Calculations on w-AlN with r²SCAN yield a highest phonon frequency of 27.7 THz, a direction-averaged slow transverse sound speed of 6.13 km/s, a direction-averaged fast transverse sound speed of 6.42 km/s and a direction-averaged longitudinal sound speed of 11.0 km/s. With r²SCAN, we obtain for cubic BAs (space group F-43m) a highest phonon frequency of 22.2 THz, a direction-averaged slow transverse sound speed of 4.81 km/s, a direction-averaged fast transverse sound speed of 5.27 km/s and a direction-averaged longitudinal sound speed of 7.94 km/s.